Simulation summary

Task: estimate the B3LYP-D4/C-PCM result for the aqueous oxidation of the Al-P bond of AlCl2(H2O)-PH2 (a cluster model of AlP) by Br2 (3 further explicit waters, etchant at 1 mol/L, multistep oxidation) (remark: this method missed its lab check; rough, as its top isn't a saddle; the metal has fewer neighbors than in many solids, so may react far more easily than its film; the metal may hold too few waters; ωB97M-V's barriers on metals are below measured ones).
Answer: Gibbs energy change at 25 °C on going from the structure at the foot of the ωB97M-V barrier to the one at its top 7.7 kJ mol⁻¹

Q: What does B3LYP-D4/C-PCM give for the aqueous oxidation of the Si-C bond of Si(OH)F2-CH2SiH3 (a cluster model of SiC or SiCO) by HO2⁻ (3 further explicit waters, etchant at 1 mol/L, multistep oxidation) (remark: this method missed its lab check; B3LYP-D4 and ωB97M-V disagree, so the saddle may be misplaced)?
A: The Gibbs energy change at 25 °C on going from the structure at the foot of the ωB97M-V barrier to the one at its top is 88.4 kJ mol⁻¹.

Q: What does B3LYP-D4/C-PCM give for the aqueous cleavage of the Hf-O bond of Hf(OH)3-OZr(OH)3 (a cluster model of doped or mixed HfO2) by HCl (3 further explicit waters, etchant at 1 mol/L, its parts already together, a path on which the metal first binds the new group) (remark: this method missed its lab check; the metal has fewer neighbors than in many solids, so may react far more easily than its film; the metal may hold too few waters; ωB97M-V's barriers on metals are below measured ones; forms with a further bridge, which can be much lower, were left out)?
A: The Gibbs energy change at 25 °C on going from the structure at the foot of the ωB97M-V barrier to the one at its top is 48.7 kJ mol⁻¹.

Task: estimate the B3LYP-D4/C-PCM result for the wet-etch step in which aqueous F⁻ with NH$_4$⁺ cleaves the Si-Si bond of Si(SiH$_3$)$_3$-SiH$_3$ (cluster model of Si) (reactants plus 3 explicit H2O, preformed etchant complex conc. 1 M, direct non-adduct route) (remark: this method missed its lab check).
Answer: Gibbs energy change at 25 °C on going from the structure at the foot of the ωB97M-V barrier to the one at its top 148.6 kJ mol⁻¹

Task: estimate the B3LYP-D4/C-PCM result for Hf-N scission by HF at an oxidized Hf nitride surface (aqueous, cluster model Hf(OH)$_3$-NH$_2$) (3 extra explicit H2O, [etchant] = 1 M, incoming ligand coordinates to the metal first) (remark: this method missed its lab check; the metal has fewer neighbors than in many solids, so may react far more easily than its film; the metal may hold too few waters; ωB97M-V's barriers on metals are below measured ones).
Answer: Gibbs energy change at 25 °C on going from the structure at the foot of the ωB97M-V barrier to the one at its top 65.4 kJ mol⁻¹

Q: What does B3LYP-D4/C-PCM give for the aqueous etch step in which H2O cleaves the Ge-Ge bond of GeH(GeH$_3$)(OH)-GeH$_3$ (cluster model of Ge) with assistance from H$_3$PO$_4$ (3 additional explicit water molecules, 1 M etchant, direct pathway without adduct formation) (remark: this method missed its lab check; ωB97M-V's barriers for Ge and SiGe are far above those from measured etch rates)?
A: The Gibbs energy change at 25 °C on going from the structure at the foot of the ωB97M-V barrier to the one at its top is 147.5 kJ mol⁻¹.

Task: estimate the B3LYP-D4/C-PCM result for the aqueous cleavage of the Si-O bond of Si(OH)3-OSi(OH)2F (a cluster model of SiO2) by HF2⁻ (3 further explicit waters, etchant at 1 mol/L, associative path) (remark: this method missed its lab check).
Answer: Gibbs energy change at 25 °C on going from the structure at the foot of the ωB97M-V barrier to the one at its top 60.1 kJ mol⁻¹

Q: What does B3LYP-D4/C-PCM give for the aqueous cleavage of the Si-O bond of Si(OH)2F-OSi(OH)3 (a cluster model of SiO2) by H3PO4 (no further explicit waters, etchant at 1 mol/L, associative path) (remark: this method missed its lab check)?
A: The Gibbs energy change at 25 °C on going from the structure at the foot of the ωB97M-V barrier to the one at its top is 62.4 kJ mol⁻¹.

Q: What does B3LYP-D4/C-PCM give for Si-C bond rupture in the Si(OH)$_3$-CH$_2$F model cluster by acid hydrolysis with H$_3$O⁺(aq), representing a pristine or plasma-processed low-k film (3 additional explicit water molecules, 1 M etchant, associative mechanism) (remark: this method missed its lab check; probably too high, as the hydronium must stay beside the bond)?
A: The Gibbs energy change at 25 °C on going from the structure at the foot of the ωB97M-V barrier to the one at its top is 212.6 kJ mol⁻¹.

Task: estimate the B3LYP-D4/C-PCM result for acid hydrolysis of the Ge–O bond in Ge(OH)$_3$-OSiH$_3$ (a cluster model of SiGe oxide) with aqueous H$_3$O⁺ (no extra explicit waters, [etchant] = 1 mol/L, by an associative mechanism) (remark: this method missed its lab check; with so few waters the barrier may be far off).
Answer: Gibbs energy change at 25 °C on going from the structure at the foot of the ωB97M-V barrier to the one at its top 63.0 kJ mol⁻¹

Q: What does B3LYP-D4/C-PCM give for aqueous H$_2$O$_2$–HCl oxidation of the Ge–H bond of Ge(GeH$_3$)$_3$–H as a molecular model of germanium (3 more explicit waters, c(etchant) = 1 mol/L, etchant preassembled, oxidation in one step) (remark: this method missed its lab check; ωB97M-V's barriers for Ge and SiGe are far above those from measured etch rates)?
A: The Gibbs energy change at 25 °C on going from the structure at the foot of the ωB97M-V barrier to the one at its top is 96.7 kJ mol⁻¹.

Task: estimate the B3LYP-D4/C-PCM result for splitting of Si(OH)$_3$–CH$_3$ (a cluster mimicking low-k organosilica) at the Si–C bond by OH⁻ under aqueous conditions (6 additional explicit water molecules, 1 M etchant, associative mechanism) (remark: this method missed its lab check; B3LYP-D4 and ωB97M-V disagree, so the saddle may be misplaced).
Answer: Gibbs energy change at 25 °C on going from the structure at the foot of the ωB97M-V barrier to the one at its top 172.0 kJ mol⁻¹

Task: estimate the B3LYP-D4/C-PCM result for the aqueous cleavage of the Sn-O bond of Sn(CH3)(OH)2-OSn(OH)2CH3 (a cluster model of a tin-oxo resist) by HF with H3O⁺ (pathway with the new ligand coordinating to the metal first, 3 additional explicit waters, preformed etchant complex at 1 mol/L) (remark: this method missed its lab check; the metal has fewer neighbors than in many solids, so may react far more easily than its film; the metal may hold too few waters; ωB97M-V's barriers on metals are below measured ones; forms with a further bridge, which can be much lower, were left out).
Answer: Gibbs energy change at 25 °C on going from the structure at the foot of the ωB97M-V barrier to the one at its top 44.0 kJ mol⁻¹

Task: estimate the B3LYP-D4/C-PCM result for the aqueous cleavage of the Si-N bond of Si(NHSiH3)2(NH2)-NH2 (a cluster model of silicon nitride) by HF2⁻ with NH4⁺ (3 further explicit waters, etchant at 1 mol/L, its parts already together, associative path) (remark: this method missed its lab check; ωB97M-V's Si-N barriers are far below those from measured etch rates).
Answer: Gibbs energy change at 25 °C on going from the structure at the foot of the ωB97M-V barrier to the one at its top 21.5 kJ mol⁻¹

Task: estimate the B3LYP-D4/C-PCM result for Si-C bond rupture in the SiF$_3$-CH$_2$F model cluster by acid hydrolysis with H$_3$O⁺(aq), representing a pristine or plasma-processed low-k film (3 additional explicit water molecules, 1 M etchant, associative mechanism) (remark: this method missed its lab check; probably too high, as the hydronium must stay beside the bond).
Answer: Gibbs energy change at 25 °C on going from the structure at the foot of the ωB97M-V barrier to the one at its top 177.3 kJ mol⁻¹

Task: estimate the B3LYP-D4/C-PCM result for the combined attack of H$_3$PO$_4$(aq) and H$_3$O⁺(aq) that cleaves the Si–N bond in silicon nitride modeled as the cluster Si(OH)$_2$F-NHSiH$_3$ (microsolvated by 3 additional H2O, c(preassociated etchant) = 1 mol/L, associative path) (remark: this method missed its lab check; ωB97M-V's Si-N barriers are far below those from measured etch rates).
Answer: Gibbs energy change at 25 °C on going from the structure at the foot of the ωB97M-V barrier to the one at its top 23.7 kJ mol⁻¹

Q: What does B3LYP-D4/C-PCM give for hydrolysis of the Zr–O bond in the ZrO$_2$ cluster model Zr(OH)$_3$-OZr(OH)$_3$ by H2O in aqueous solution (microsolvated by 4 additional waters, hydrolysis in pure water) (remark: this method missed its lab check; the metal has fewer neighbors than in many solids, so may react far more easily than its film; the metal may hold too few waters; ωB97M-V's barriers on metals are below measured ones; forms with a further bridge, which can be much lower, were left out)?
A: The Gibbs energy change at 25 °C on going from the structure at the foot of the ωB97M-V barrier to the one at its top is 48.7 kJ mol⁻¹.

Q: What does B3LYP-D4/C-PCM give for the H$_2$O$_2$/HF(aq) oxidation of the Si-H bond of Si(OH)-H at the edge of an H-passivated 10-Si-atom cage cut from bulk silicon, mimicking (100) silicon (3 additional explicit water molecules, 1 M preassociated etchant, stepwise oxidation) (remark: this method missed its lab check)?
A: The Gibbs energy change at 25 °C on going from the structure at the foot of the ωB97M-V barrier to the one at its top is 101.2 kJ mol⁻¹.

Task: estimate the B3LYP-D4/C-PCM result for aqueous H$_2$O$_2$–HF oxidation of the Ge–H bond of Ge(GeH$_3$)$_3$–H as a molecular model of germanium (3 more explicit waters, c(etchant) = 1 mol/L, etchant preassembled, oxidation in one step) (remark: this method missed its lab check; B3LYP-D4 and ωB97M-V disagree, so the saddle may be misplaced; ωB97M-V's barriers for Ge and SiGe are far above those from measured etch rates).
Answer: Gibbs energy change at 25 °C on going from the structure at the foot of the ωB97M-V barrier to the one at its top 101.3 kJ mol⁻¹

Q: What does B3LYP-D4/C-PCM give for the GeH(SiH$_3$)$_2$-H + H$_2$SO$_5$ reaction (aqueous Ge-H oxidation, cluster model of SiGe) (3 more explicit waters, c(etchant) = 1 mol/L, etchant preassembled, oxidation in one step) (remark: this method missed its lab check; B3LYP-D4 and ωB97M-V disagree, so the saddle may be misplaced; ωB97M-V's barriers for Ge and SiGe are far above those from measured etch rates)?
A: The Gibbs energy change at 25 °C on going from the structure at the foot of the ωB97M-V barrier to the one at its top is 92.5 kJ mol⁻¹.

Q: What does B3LYP-D4/C-PCM give for Si–Si bond oxidation by H$_2$O$_2$ in the presence of HCl in water (SiHF$_2$-SiH$_3$ cluster model of Si) (3 additional explicit water molecules, 1 M preassociated etchant, stepwise oxidation) (remark: this method missed its lab check)?
A: The Gibbs energy change at 25 °C on going from the structure at the foot of the ωB97M-V barrier to the one at its top is 61.7 kJ mol⁻¹.

Q: What does B3LYP-D4/C-PCM give for the aqueous cleavage of the Si-C bond of Si(OH)2-CH2 in the ring Si(OH)2CH2(SiH2CH2) (a cluster model of SiC or SiCO) by water (model with 3 extra explicit waters, reacting directly in pure water without forming an adduct) (remark: this method missed its lab check)?
A: The Gibbs energy change at 25 °C on going from the structure at the foot of the ωB97M-V barrier to the one at its top is 131.1 kJ mol⁻¹.

Task: estimate the B3LYP-D4/C-PCM result for the reaction of F⁻ with the SiH(SiH$_3$)$_2$–Cl cluster model of halogen-etched Si that breaks the Si–Cl bond in water (3 additional explicit water molecules, 1 M etchant, associative mechanism) (remark: this method missed its lab check; rough, as its top isn't a saddle).
Answer: Gibbs energy change at 25 °C on going from the structure at the foot of the ωB97M-V barrier to the one at its top 44.9 kJ mol⁻¹

Task: estimate the B3LYP-D4/C-PCM result for the breaking of the Mo-O bond in a cluster model of MoO$_3$, MoO$_2$(OH)-OMoO$_2$OH, on reaction with HF$_2$⁻ in the aqueous phase (2 extra explicit H2O, [etchant] = 1 M, incoming ligand coordinates to the metal first) (remark: this method missed its lab check; the metal has fewer neighbors than in many solids, so may react far more easily than its film; the metal may hold too few waters; ωB97M-V's barriers on metals are below measured ones; forms with a further bridge, which can be much lower, were left out).
Answer: Gibbs energy change at 25 °C on going from the structure at the foot of the ωB97M-V barrier to the one at its top 21.1 kJ mol⁻¹

Q: What does B3LYP-D4/C-PCM give for the aqueous oxidation of the Si-Si bond of SiH(SiH3)(OH)-SiH3 (a cluster model of silicon) by ClO⁻ (3 further explicit waters, etchant at 1 mol/L, one-step oxidation) (remark: this method missed its lab check; only the oxidant's O transfer was searched, and its Cl transfer may be much faster)?
A: The Gibbs energy change at 25 °C on going from the structure at the foot of the ωB97M-V barrier to the one at its top is 48.3 kJ mol⁻¹.

Q: What does B3LYP-D4/C-PCM give for the aqueous cleavage of the Si-C bond of SiH-CH2 at a corner of the cage Si4(CH2)6, whose other corners bear H (a cluster model of SiC) by HF (3 additional explicit water molecules, 1 M etchant, direct pathway without adduct formation) (remark: this method missed its lab check)?
A: The Gibbs energy change at 25 °C on going from the structure at the foot of the ωB97M-V barrier to the one at its top is 178.2 kJ mol⁻¹.

Q: What does B3LYP-D4/C-PCM give for splitting of Si(CH$_3$)F$_2$–OSiH$_3$ (a cluster mimicking low-k organosilica) at the Si–O bond by OH⁻ under aqueous conditions (3 additional explicit water molecules, 1 M etchant, associative mechanism) (remark: this method missed its lab check)?
A: The Gibbs energy change at 25 °C on going from the structure at the foot of the ωB97M-V barrier to the one at its top is 42.0 kJ mol⁻¹.

Q: What does B3LYP-D4/C-PCM give for HF-induced Ge-Ge bond breaking in Ge(GeH$_3$)(OH)$_2$-GeH$_3$ (a germanium cluster model) in water (6 additional explicit water molecules, 1 M etchant, associative mechanism) (remark: this method missed its lab check; ωB97M-V's barriers for Ge and SiGe are far above those from measured etch rates)?
A: The Gibbs energy change at 25 °C on going from the structure at the foot of the ωB97M-V barrier to the one at its top is 135.8 kJ mol⁻¹.

Task: estimate the B3LYP-D4/C-PCM result for Si–C bond cleavage by aqueous F⁻ in the low-k organosilicate cluster model SiF$_3$-CH$_3$ (6 additional explicit water molecules, 1 M etchant, associative mechanism) (remark: this method missed its lab check).
Answer: Gibbs energy change at 25 °C on going from the structure at the foot of the ωB97M-V barrier to the one at its top 139.3 kJ mol⁻¹

Q: What does B3LYP-D4/C-PCM give for aqueous-phase scission of the silicon–oxygen bond in Si(OH)F$_2$-OSiH$_3$ (a molecular model for SiO$_2$) by HF (no extra explicit waters, [etchant] = 1 mol/L, by an associative mechanism) (remark: this method missed its lab check)?
A: The Gibbs energy change at 25 °C on going from the structure at the foot of the ωB97M-V barrier to the one at its top is 104.4 kJ mol⁻¹.

Task: estimate the B3LYP-D4/C-PCM result for the aqueous oxidation of the Si-Si bond of Si(SiH3)3-SiH3 (a cluster model of silicon) by H2O2 with HF (3 further explicit waters, etchant at 1 mol/L, its parts already together, multistep oxidation) (remark: this method missed its lab check).
Answer: Gibbs energy change at 25 °C on going from the structure at the foot of the ωB97M-V barrier to the one at its top 129.3 kJ mol⁻¹

Task: estimate the B3LYP-D4/C-PCM result for the aqueous cleavage of the Si-N bond of SiF3-NHCH3 (a cluster model of SiCN) by HF (3 further explicit waters, etchant at 1 mol/L, associative path) (remark: this method missed its lab check; ωB97M-V's Si-N barriers are far below those from measured etch rates).
Answer: Gibbs energy change at 25 °C on going from the structure at the foot of the ωB97M-V barrier to the one at its top 78.1 kJ mol⁻¹